Simulation summary

When YAl3O6 (space group R-3) is calculated with PBEsol, the ε(0) is 11.3.
When AuInSn2 (space group P4mm, tetragonal) is calculated with PET-OMAD-S (machine-learned potential), the lowest zone-centre optic mode frequency (negative when imaginary) is 29.88 cm-1.
We ran PBE on Li7Ag2N3 (space group R-3m, rhombohedral) (+1.8% shear strain between [1-100] and [0001]) and found that its calculated direct gap E_g,dir is 1.185 eV.
We ran PBE on Ta2W2GeSi7 (space group Imm2, orthorhombic) and found that its volume is 14.4 Å³/atom.